Crystal	Space group	Method	Remark	E_mix (ref. BaLaF5 and SrLaF5, both P4/mmm) [meV per atom]
tetragonal ordered Ba0.5Sr0.5LaF5	I4/mmm	r2SCAN	doubtful: the cell and its end members may not have kept one structure	3.338